DFT results

We ran r²SCAN on interstitial gallium in Sc5Si3 [P6_3/mcm, No. 193] and found that its Ga binding energy (one added atom) is -0.54 eV, its relaxation volume Ω_rel of an interstitial gallium atom is 18.3 Å³ and its net cell magnetic moment change ΔM for one added Ga atom is 0.00 μB.